Simulation summary

With r²SCAN+rVV10, we obtain for tetragonal PbC$_4$O$_4$ [I4/mcm, no. 140] (remark: with a line 86% as strong at 151 cm⁻¹) a strongest Raman line between 120 and 400 cm⁻¹ of 195 cm⁻¹.
With r2SCAN meta-GGA, we obtain for Tl2Mn3S6 [C2/m] a density of 5.30 g/cm³, an energy above competing phases of 4 meV/atom, a cohesive energy of 3.62 eV/atom and a states at Fermi level of 0.38 per eV per atom.
With r2SCAN meta-GGA, we obtain for orthorhombic BiInTe [Pnma, no. 62] an electron-phonon coupling λ with 0.1 electrons per atom in r2SCAN of 1.56, a logarithmic mean energy of the phonons that couple with 0.1 electrons per atom in r2SCAN of 4.1 meV, a superconducting temperature by anisotropic theory with 0.1 electrons per atom in r2SCAN of 6.3 K and a superconducting temperature with 0.1 electrons per atom in r2SCAN of 6.1 K.
With r2SCAN meta-GGA, we obtain for monoclinic K$_2$VS$_2$F [P2/m, no. 10] a magnetic moment of 0.00 μB/atom.